Computed values

With r²SCAN+D4, we obtain for the (010) surface of Hg2Zn3Se4Te (R3m) (6.3 Å film) (remark: doubtful: it includes the strain energy of another functional's geometry) a γ_surf of 0.37 J/m^2.

With MACE-MPA-0 (machine-learned potential), we obtain for the (101) surface of Hf8Al (I4/mmm) (7.8 Å film) a γ_surf of 1.87 J/m^2.

With GGA-PBEsol, we obtain for the (110) surface plane of AlNbO4 (C2/c, No. 15) (8.6 Å thin film) a γ_surf of 1.52 J/m^2.

With rMS-RPBEl, we obtain for the (110) surface plane of MgYPdAu (F-43m, No. 216) (11.9 Å thin film) (remark: doubtful: it includes the strain energy of another functional's geometry) a γ_surf of 0.97 J/m^2.

Calculations on the (101) surface plane of NbNi (P4/mmm, No. 123) (13.2 Å thin film) with GGA-PBEsol yield a γ_surf of 2.45 J/m^2.

Calculations on the (100) surface of WP2 (Cmc21) (6.3 Å film) with HSE (remark: doubtful: it includes the strain energy of another functional's geometry) yield a γ_surf of 2.69 J/m^2.

Calculations on the (10-10) surface plane of CsH (P63/mmc, No. 194) (18.6 Å thin film) with SCAN (remark: doubtful: it includes the strain energy of another functional's geometry) yield a γ_surf of 0.19 J/m^2.

Calculations on the (110) surface plane of Ag3Cu2 (P4mm, No. 99) (4.0 Å thin film) with EAM (force field) yield a γ_surf of 1.07 J/m^2.

Calculations on the (100) surface of CdAs2 (Pna21) (10.3 Å film) with HSE (remark: doubtful: it includes the strain energy of another functional's geometry) yield a γ_surf of 0.31 J/m^2.

With r²SCAN, we obtain for the (100) surface plane of Cs2OsCl5Br (I4mm, No. 107) (7.3 Å thin film) (remark: doubtful: the reference from which the result counts may be unsound) a γ_surf of 0.10 J/m^2.

With r²SCAN, we obtain for the (11-20) surface plane of HfNb2VN4 (P3m1, No. 156) (4.4 Å thin film) a γ_surf of 2.49 J/m^2.

With SCAN+rVV10, we obtain for the (110) surface plane of WIr2Al (P4/mmm, No. 123) (8.0 Å thin film) (remark: doubtful: it includes the strain energy of another functional's geometry) a γ_surf of 3.58 J/m^2.

With r²SCAN+rVV10, we obtain for the (110) surface plane of TaSi2C3 (Cmc21, No. 36) (14.8 Å thin film) a γ_surf of 2.73 J/m^2.

Calculations on the (100) surface plane of LaPdSb2 (P4/nmm, No. 129) (6.7 Å thin film) with GGA-PBEsol yield a γ_surf of 0.96 J/m^2.

Calculations on the (110) surface plane of Y5PdAl4 (P4/mmm, No. 123) (7.5 Å thin film) with r²SCAN yield a γ_surf of 1.24 J/m^2.

With r²SCAN, we obtain for the (100) surface plane of WMo2Al8 (C2/m, No. 12) (4.5 Å thin film) a γ_surf of 2.24 J/m^2.

With HSE, we obtain for the (001) surface plane of Ba5As2 (C2/c, No. 15) (12.9 Å thin film) (remark: doubtful: it includes the strain energy of another functional's geometry) a γ_surf of 0.40 J/m^2.

With r²SCAN+SOC, we obtain for the (110) surface plane of HfIrCuAl (F-43m, No. 216) (11.0 Å thin film) a γ_surf of 1.81 J/m^2.

With MACE-MPA-0 (machine-learned potential), we obtain for the (010) surface plane of BaAgSbSe3 (P21/m, No. 11) (10.6 Å thin film) a γ_surf of 0.42 J/m^2.

With SevenNet-0 (machine-learned potential), we obtain for the (110) surface plane of Li2CaI4 (C2/m, No. 12) (8.6 Å thin film) a γ_surf of 0.13 J/m^2.

With PET-OMAD-S (machine-learned potential), we obtain for the (100) surface plane of Nb3Al8 (C2/m, No. 12) (13.8 Å thin film) a γ_surf of 2.07 J/m^2.

With BEEF-vdW, we obtain for the (110) surface plane of Zr3In2Al (P4/mmm, No. 123) (4.4 Å thin film) (remark: doubtful: it includes the strain energy of another functional's geometry) a γ_surf of 1.41 J/m^2.

With HISS, we obtain for the (010) surface plane of AgCuGeSe3 (Cc, No. 9) (6.0 Å thin film) (remark: doubtful: it includes the strain energy of another functional's geometry) a γ_surf of 0.40 J/m^2.

Calculations on the (11-20) surface of MoRu4Co (P-6m2) (4.0 Å film) with r²SCAN+rVV10 (remark: doubtful: it includes the strain energy of another functional's geometry) yield a γ_surf of 3.25 J/m^2.

With GGA-PBEsol, we obtain for the (001) surface plane of WNiSi (Pnma, No. 62) (6.9 Å thin film) a γ_surf of 2.93 J/m^2.

With HSE, we obtain for the (11-20) surface plane of AuIn4Sb (R-3m, No. 166) (9.2 Å thin film) (remark: doubtful: it includes the strain energy of another functional's geometry) a γ_surf of 0.41 J/m^2.

With SCAN+rVV10, we obtain for the (100) surface plane of YCo2Si2 (I4/mmm, No. 139) (11.5 Å thin film) (remark: doubtful: it includes the strain energy of another functional's geometry) a γ_surf of 2.58 J/m^2.

Calculations on the (11-20) surface plane of InAlO3 (R3c, No. 161) (5.1 Å thin film) with PBEsol+D3(BJ) (remark: doubtful: it includes the strain energy of another functional's geometry) yield a γ_surf of 1.80 J/m^2.

With CHGNet 0.3.0 (machine-learned potential), we obtain for the (001) surface plane of monoclinic EuI2 (7.7 Å thin film) a γ_surf of 0.20 J/m^2.

Calculations on the (110) surface of TiSnS4 (Imma) (5.0 Å film) with PET-MAD-S 1.6 (machine-learned potential) yield a γ_surf of 0.39 J/m^2.

With r²SCAN, we obtain for the (100) surface of Ag2ClBr (Fmm2) (16.8 Å film) a γ_surf of 0.11 J/m^2.

With DFT-LDA, we obtain for the (100) surface plane of In2GaTe2Se (I4mm, No. 107) (4.2 Å thin film) (remark: doubtful: it includes the strain energy of another functional's geometry) a γ_surf of 0.33 J/m^2.